Computed values

[DFT-r2SCAN] La on Ru's site in amorphous Ru70Ta30, mean over sites (remark: not checked against measurements; a learned potential made the glass; some hops differ from the host atom's; only 1 site gave a value; sites were chosen for an easy hop of the host's atom): binding energy to a neighboring Ru vacancy (positive = attractive) = 2.49 eV